ωB97X-D3(BJ) predicts that the gas-phase protolysis Ga(CH3)I2 + HI → GaI3 + CH4 has a Ga-I distance (new bond in the first product) of 2.44 Å, a Ga-I Mayer bond order (new bond in the first product) of 1.18, a Hirshfeld charge on the Ga in the first product of 0.32 e, a H-C distance (new bond in the second product) of 1.10 Å and a H-C Mayer bond order (new bond in the second product) of 1.00. HSE06 gives a S–C defect pair (S(O)–C(O)) in alpha-quartz SiO₂ (charge +1, spin 1/2, about C1 symmetry, nucleus: Si with 3 O at 1.60 to 1.64 Å and 1 C at 1.86 Å, 1.86 Å from the atom with the most spin) (remark: the isotropic part lacks core polarization) an isotropic ²⁹Si hyperfine coupling a of 33.0 MHz and an axial ²⁹Si hyperfine coupling b (A∥ = a + 2b) of -2.28 MHz. LAK on r2SCAN geometries gives a Zn atom (bonded to 4 O; 3.70 Å from the defect) at an O vacancy (charge +2; the missing O was bonded to 2 Ga and 1 Zn; nearest metals Ga at 2.0 Å, Ga at 2.4 Å, Zn at 2.9 Å, Ga at 3.0 Å and Zn at 3.7 Å) in a-GaZnO (Ga:Zn = 2:1) (remark: such values missed their lab check; a learned potential made the glass; includes a lasting rearrangement of the glass) a quadrupole coupling C_Q of ⁶⁷Zn of 23.8 MHz. TASK on r2SCAN geometries predicts that P63mc AlN containing 1.3×10²¹ cm⁻³ of Se_N substitutional defects (2.78% of N sites) (periodic neutral dopants, r2SCAN lattice of the undoped material, dopant site symmetry m, SOC not included) (remark: not checked against measurements) has a share of the conduction band edge on Se of 0.9 % and a spin splitting of the conduction band edge (minority minus majority) of -0.120 eV. ωB97X-D3(BJ) predicts that the transition state of the gas-phase protolysis Pt(MeCp)(CH3)Cl2 + HCl → Pt(MeCp)Cl3 + CH4 (singlet path, step 1 of 2) has a Pt-C distance (bond that the reaction breaks) of 2.31 Å, a Pt-C Mayer bond order (bond that the reaction breaks) of 0.49, a H-Cl distance (bond that the reaction breaks) of 2.03 Å, a H-Cl Mayer bond order (bond that the reaction breaks) of 0.26, a Pt-Cl distance (bond that the reaction forms) of 3.59 Å and a Pt-Cl Mayer bond order (bond that the reaction forms) of 0.08. r2SCAN predicts that an excess Sb atom in a SiC:H dielectric with 42% H (charge state q = 0, lowest-energy site per supercell, averaged over supercells) (remark: not checked against measurements; the glass is a bond-switching model) has a solution energy (against bulk Sb) of 1.81 eV and a solution energy (against a free Sb atom) of -0.73 eV. r2SCAN gives an O atom (bonded to 2 Ga and 1 Zn at 1.84 to 2.01 Å) (the lower in coupling of 2 such) in a-GaZnO (Ga:Zn = 1:1) (defect-free, melt-quenched sample 8) (remark: such values missed their lab check; a learned potential made the glass; the sign means little, as η is near 1) a quadrupole coupling C_Q of ¹⁷O of -5.16 MHz and a field-gradient asymmetry η of 0.94. r2SCAN gives a Ga atom (bonded to 4 O; 2.41 Å from the defect) at interstitial H (charge -1; as a hydroxyl; nearest metals Ga at 2.4 Å, In at 2.6 Å, In at 2.7 Å, In at 2.7 Å and In at 3.2 Å) in non-crystalline In–Ga–Zn oxide with [In]:[Ga]:[Zn] = 10:1:1 (remark: such values missed their lab check; a learned potential made the glass; metals trap two of the electrons, and in HSE06 such forms are almost never as stable as charge +1; includes a lasting rearrangement of the glass) a quadrupole coupling C_Q of ⁷¹Ga of -20.4 MHz and a field-gradient asymmetry η of 0.56. r2SCAN gives an Ru atom inserted into amorphous WO₃ (q = +3, mean over supercells) (remark: not checked against measurements; a learned potential made the glass; a lower path may be missing; the glass settles at the lowest site, which raises the barrier) a barrier to migrate 10 Å from its lowest site of 2.59 eV. r2SCAN on r2SCAN+rVV10 geometries predicts that a surface As atom (bonded to 2 Ga and In, and to F of the adsorbate; 0.7 Å below the adsorbate-free surface's top heavy atom) beside reacted SF6 (split into F3S (with no bond to the surface), F (on In), F (on As) and F (on Ga)) on clean (110) surface of In₀.₅Ga₀.₅As (surface coverage 0.69 nm⁻²) (remark: the alloy is an ordered stand-in; other products may be lower) has a Bader charge of As (ground state) of 0.06 e and a Bader charge of As (with the core hole, counting its charge) of 0.04 e. TASK predicts that missing O atom with H added, near the boundary of amorphous ZrO₂ on amorphous Al₂O₃ (in the amorphous Al₂O₃, 0.9 Å away from interface 1) (remark: one site in one model; shallow levels aren't counted; the passivant doesn't stay bonded at the defect; a nearby site is lower; a lower state of another sort isn't counted; includes a wider rearrangement of the stack; its depth differs with its charge) has a stable charge with the Fermi level at the VBM of amorphous ZrO2 of 3 e and a stable charge with the Fermi level at the CBM of amorphous ZrO2 of 0.00 e. r2SCAN gives a Ga atom (bonded to 4 O; 3.17 Å from the defect) at an O vacancy (charge 0; the missing O was bonded to 1 Ga and 2 Zn; nearest metals Zn at 1.5 Å, Ga at 1.7 Å, Zn at 1.9 Å, Ga at 3.2 Å and In at 3.6 Å) in amorphous In-Ga-Zn oxide (In:Ga:Zn = 1:4:1) (remark: such values missed their lab check; a learned potential made the glass; includes a lasting rearrangement of the glass) a quadrupole coupling C_Q of ⁷¹Ga of 14.3 MHz and a field-gradient asymmetry η of 0.71. r2SCAN+rVV10 gives Sn substituting for Mo in 2H-MoTe₂ (remark: the spin is unsure) a unpaired electrons (charge -1) of 1, a unpaired electrons (charge -2) of 0.0 and a local moment on the Sn atom (charge -1, in its PAW sphere) of 0.00 μB. PBEsol on r2SCAN+rVV10 geometries predicts that the Ru(0001)/w-Al₀.₆₇Sc₀.₃₃N(0001)/Ru(0001) junction in short circuit (8 cation planes thick, ordered alloy with zigzag chains of the rarer cation, hcp Ru strained to fit the film, abrupt single-domain model, with 1/3 N removed for each outermost cation at its top interface, polarized away from the top interface) (remark: not checked against measurements) has an out-of-plane electric field in the film (negative if it opposes the polarization) of 2.4 MV/cm. PBEsol gives wurtzite ZnO with Na on 25% of the cation sites and Al on 25% of the cation sites (stress-free, one quasi-random Zn24Na12Al12O48 cell, single domain) (remark: the same calculation in r2SCAN+rVV10 missed its lab check) a piezoelectric constant d33 of 15.5 pm/V, a piezoelectric constant d31 of -6.9 pm/V, a piezoelectric constant d15 of -10.5 pm/V and a piezoelectric constant d33,f of a clamped film (along c) of 8.42 pm/V. r2SCAN on HSE06 geometries gives Co substituting for Si in sinoite (Si₂N₂O) (charge 0, spin 5/2, about C1 symmetry, nucleus: Co with 1 O at 1.78 Å and 3 N at 1.81 to 1.84 Å, part of the defect and with the most spin) (remark: not checked against measurements) a quadrupole coupling eQVzz/h of ⁵⁹Co of 35.8 MHz. DD-r2SCAN predicts that a vacancy–As defect pair (V(Si)–As(Si)) in 4H-SiC [P6₃mc] (lowest formation energy configuration for each q) (remark: not checked against measurements) has a relaxation volume (charge -3, Fermi level at the valence band top) of 7.3 Å³, a relaxation volume (charge -3, Fermi level at the conduction band bottom) of 5.8 Å³, a slope of the formation energy with tensile biaxial strain in the (001) plane (charge -3, Fermi level at the valence band top) of -120 meV/%, a slope of the formation energy with tensile strain under uniaxial stress along [100] (charge -3, Fermi level at the valence band top, minimum over orientations) of -52 meV/% and a slope of the formation energy with tensile strain under uniaxial stress along [100] (charge -3, Fermi level at the valence band top, maximum over orientations) of -46 meV/%. RPBE//rev-vdW-DF2 predicts that *NH₃ + *Cl → *NH₂ + *HCl on ScSi(010) (Sc/Si-terminated, cell axes c < a < b) (remark: freeing the products takes more than this barrier; the path's real top is probably higher; only an estimate, as no saddle converged; a reactant or product has no intact minimum) has an activation barrier from the separately adsorbed reactants of 1.84 eV. LDA on r2SCAN+rVV10 geometries gives an MFM capacitor at V = 0 (film: Pca21 Hf₀.₅Zr₀.₅O₂ (001), both electrodes: Mo (110)) (8 cation planes thick, ordered alloy, bcc Mo strained to fit the film, abrupt single-domain model, polarization relative to cubic fluorite, Nb replacing the metal in the top electrode's first plane, P pointing away from the top interface) (remark: the same calculation in HSE06 missed its lab check) an electron barrier (interface that the polarization points away from) of 0.80 eV, an electron barrier (interface that the polarization points toward) of 1.34 eV, a hole barrier (interface that the polarization points away from) of 3.20 eV and a hole barrier (interface that the polarization points toward) of 2.65 eV. r2SCAN+rVV10 on rescaled r2SCAN geometries gives the V_Si–Br complex in cubic CoSi [P2₁3] (Br coordination: 7 Co + 6 Si) (remark: not checked against measurements; the small cell strains the interstitial, raising its energy) a binding energy of interstitial Br to the vacancy (positive if they attract, without zero-point energy) of 8.44 eV and a binding energy of interstitial Br to the vacancy (positive if they attract, with zero-point energy from r2SCAN) of 8.45 eV. r2SCAN gives H_i in a-In-Si-Zn-O (In:Si:Zn = 3:1:2) (Zn–H–In bridge in charge state 0, Zn–H 1.82 Å, H–In 2.22 Å, min. H···O separation 2.11 Å) (remark: a learned potential made the glass) a Bader charge of H of -0.15 e. r2SCAN+rVV10//rev-vdW-DF2 predicts that SiH₃ adsorbed on Si-terminated tetragonal WSi₂(112) precovered with 4.0 N(CH₃)₂ per nm² (simulation cell of 1.24 nm² in the surface plane) (remark: the same calculation in rev-vdW-DF2 missed its lab check on clean surfaces) has a formation energy (against SiH4(g) and H2(g)) of -0.49 eV. rev-vdW-DF2 predicts that CH3C(CH3)NH adsorbed on Al-terminated NiAl(100) has a zero-point energy change on adsorption of 0.01 eV, a net Bader charge on the adsorbate of -1.60 e, a work function change on adsorption (one adsorbate per 1.0 nm²) of -0.50 eV and a highest harmonic wavenumber of the adsorbate of 3252 cm-1. rev-vdW-DF2 predicts that parallel (P) GaSe-type AlSe on ZrS₂, stacked AbC BccB from bottom to top (site order bottom to top, uppercase = anion, coherently strained layers) (remark: not checked against measurements) has an electrostatic potential step (vacuum above minus below) of 84.9 mV, an interlayer shear mode of rigid layers of 13.4 cm-1 and an interlayer breathing mode of rigid layers of 34.7 cm-1. r2SCAN gives a vacancy–F defect pair (V(Ga)–F(O)) in monoclinic Ga₂O₃ (Ga site: 4-fold O coordination, mean distance 1.84 Å, O site: 3-fold Ga coordination, mean distance 1.91 Å, net moment 3 μB (q = +1) and 2 μB (q = 0), metastable geometry for q = 0) (remark: the spin is unsure; this method missed its lab check) a transition level above valence band (+1/0) of 0.32 eV and a transition level below conduction band (+1/0) of 2.71 eV. optB88-vdW on rev-vdW-DF2 geometries predicts that an ordered monolayer of the sulfonic acid C10H5F17O3S (R-SO3H → RSO3* + H*, R = 1H,1H,2H,2H-perfluorodecyl, H* on a surface anion) on bare m-ZrO₂(001) surface (molecules packed at 1.86 per nm², 1 to a cell) (remark: not checked against measurements; the surface may rebuild to a lower form; includes a rearrangement of the surface) has a reaction energy per molecule (from the uncoated surface and the gas, negative if favourable) of -4.03 eV. PBEsol (partly with r2SCAN force constants) + T-matrix and Boltzmann transport predicts that the Mg interstitial in InAs (defect charge +2, concentration 1e20 cm⁻³, carrier-phonon scattering not included) (remark: the same calculation in r2SCAN missed its lab check on dopants that give free carriers; the defect's scattering is probably a little low; the host's gap nearly or wholly closes in this functional) has a lattice thermal conductivity at 300 K (free paths limited by boundaries to 20 nm) of 2.42 W/(m K), a lattice thermal conductivity at 300 K (free paths limited by boundaries to 100 nm) of 4.73 W/(m K) and a lattice thermal conductivity at 300 K (free paths limited by boundaries to 1000 nm) of 9.23 W/(m K). r2SCAN predicts that an O atom (bonded to 1 In, 1 Ga and 2 Zn; 3.30 Å from the defect) at an O vacancy with one H 2.5 Å away (charge -1; as H on metal; the missing O was bonded to 2 In, 1 Ga and 1 Zn; the metals nearest to the vacant site are In at 1.8 Å, In at 1.9 Å, In at 2.7 Å, In at 3.3 Å and Ga at 3.6 Å) in amorphous In-Ga-Zn oxide (In:Ga:Zn = 5:1:3) (remark: such values missed their lab check; a learned potential made the glass; it may ionize in a larger cell; metals trap two of the electrons, and in HSE06 such forms are almost never as stable as charge +1) has a quadrupole coupling C_Q of ¹⁷O of 2.36 MHz and a field-gradient asymmetry η of 0.61. rev-vdW-DF2 predicts that the reaction C2H5* → C2H4* + H* on Al-terminated Al3Ta(110) precovered with 4.3 C2H5 per nm² (simulation cell of 1.4 nm² in the surface plane) (remark: not checked against measurements) has a reaction energy (each species adsorbed separately) of 0.38 eV. HSE06 on r2SCAN geometries predicts that an In atom (bonded to 5 O and 1 H; to 6 O without the defect; 1.95 Å from the defect) at an O vacancy holding two H (charge 0; as two H on metals; the missing O was bonded to 3 In and 1 Ga; nearest metals Ga at 2.1 Å, In at 2.2 Å, In at 2.2 Å, In at 2.3 Å and In at 3.6 Å) in a-InGaO (In:Ga = 3:1) (remark: such values missed their lab check, which had only other elements; a learned potential made the glass) has a quadrupole coupling C_Q of ¹¹⁵In of 96 MHz. HISS predicts that an oxygen divacancy (V(O)–V(O)) in ordered Hf₀.₅Zr₀.₅O₂ [Pc] (Hf2Zr1-coordinated O site (⟨d⟩ 2.11 Å) and Hf2Zr2-coordinated O site (⟨d⟩ 2.19 Å), net magnetization 1 μB at charge +3, 0 μB at charge +2, charge +3 in a metastable form) (remark: one charge is never the lowest (negative U); the pair isn't bound at some charges; the host also self-traps holes; such barriers missed their lab check, and real ones can be far lower) has a classical capture barrier from the configuration-coordinate curves (hole capture at charge +2) of 2.49 eV and a Marcus capture barrier (hole capture at charge +2) of 2.33 eV. ωB97M-V//ωB97X-D3(BJ) predicts that the gas-phase dissociative electron attachment e⁻ + FeCpMe(CO)2 → FeMe(CO)2⁻ + Cp (remark: not checked against measurements; the double hybrid and the other functionals disagree; spin-contaminated) has a thermochemical threshold energy at 0 K of 2.01 eV.